Computed values

ordered K0.5Na0.5Bi4O6I (Immm) / RPBE (remark: doubtful: it includes the strain energy of another functional's geometry) / energy of mixing from KBi4O6I and NaBi4O6I in the P6/mmm structure 0.314 meV/atom